Simulation summary

crystal & symmetry & method & result \\
\hline
CoNi2Ga2Ge & Cmcm & r2SCAN & shear modulus 90 GPa; Young's modulus 228 GPa \\
Th4TiGe4MoN14 & P-4 & HSE06 & calculated band gap 3.01 eV \\